Computed values

triclinic Ca<sub>35</sub>TaN<sub>12</sub>Te<sub>18</sub> (space group P1, #1)
functional: r2SCAN+rVV10
remark: the magnetic order is undecided
magnetic moment per atom: 0.00 Bohr magnetons per atom

monoclinic Zr<sub>2</sub>RhCu (space group P2<sub>1</sub>/m, #11)
functional: DFT-r2SCAN
magnetic moment per atom: 0.00 Bohr magnetons per atom

monoclinic Li<sub>2</sub>V<sub>6</sub>O<sub>13</sub> (space group C2/m, #12)
functional: DFT-r2SCAN
magnetic moment per atom: 0.29 Bohr magnetons per atom

orthorhombic Gd<sub>4</sub>NiTe<sub>2</sub> (space group Pnma, #62)
functional: DFT-r2SCAN
magnetic moment per atom: 4.44 Bohr magnetons per atom

hexagonal Pr<sub>3</sub>TaO<sub>4</sub>Cl<sub>6</sub> (space group P6<sub>3</sub>/m, #176)
functional: r2SCAN+rVV10
remark: 4f moments left out
magnetic moment per atom: 0.00 Bohr magnetons per atom

orthorhombic Sr<sub>3</sub>Ga<sub>2</sub>Si<sub>2</sub> (space group Immm, #71)
functional: DFT-r2SCAN
magnetic moment per atom: 0.00 Bohr magnetons per atom

monoclinic Au<sub>2</sub>Ga<sub>2</sub>TeS<sub>3</sub> (space group C2, #5)
functional: DFT-r2SCAN
magnetic moment per atom: 0.00 Bohr magnetons per atom

rhombohedral Sc<sub>2</sub>GeTe<sub>4</sub> (space group R-3m, #166)
functional: vdW-DF-cx
magnetic moment per atom: 0.00 Bohr magnetons per atom

half-Heusler lanthanum platinum bismuthide
functional: DFT-r2SCAN
magnetic moment per atom: 0.00 Bohr magnetons per atom

monoclinic Cd<sub>2</sub>Ge<sub>2</sub>AsP<sub>3</sub> (space group C2, #5)
functional: DFT-HSE06
magnetic moment per atom: 0.00 Bohr magnetons per atom

monoclinic Ni<sub>3</sub>Sn<sub>4</sub> (space group C2/m, #12)
functional: r2SCAN+rVV10
magnetic moment per atom: 0.00 Bohr magnetons per atom

CuCrO2 (space group R-3m)
functional: r2SCAN+U+rVV10
magnetic moment per atom: 0.00 Bohr magnetons per atom